Compound  Symmetry  System  Theory  Work function [eV]
RhAl2  P-62m  (10-10) surface plane, t_film = 18.4 Å  DFT-LDA  4.8